DFT results

orthorhombic Mn3Fe5 (Cmm2, no. 35), at 12 GPa
functional: PBEsol
lattice constant a: 2.727 Å
lattice constant b: 3.853 Å
lattice constant c: 15.59 Å
density: 9.006 g/cm³
mean distance to the nearest neighbour: 2.355 Å

trigonal WMoSeTe2S (P3m1, no. 156), +1.5% biaxial strain parallel to (0001)
functional: rev-vdW-DF2
lattice constant a: 3.434 Å
lattice constant c: 13.23 Å
density: 7.944 g/cm³
mean distance to the nearest neighbour: 2.584 Å
shortest distance from Se to its first shell of neighbours: 2.563 Å
longest distance from Se to its first shell of neighbours: 2.563 Å